Calculated properties

| Crystal | Space group | Functional | Result |
|---|---|---|---|
| NbTa$_{2}$B$_{4}$ | Immm, #71 | HSE06 | atomic volume 10 Å³ per atom |
| CaMgO$_{2}$ | R$\bar{3}$m, #166 | LDA | calculated direct band gap 4.678 eV |
| Ga$_{2}$Ca$_{2}$SrAs$_{4}$ | C2/m, #12 | HSE06 | calculated direct band gap 0.822 eV |
| HfLa$_{2}$O$_{5}$ | Cmcm, #63 | PBEsol | atomic volume 17 Å³ per atom |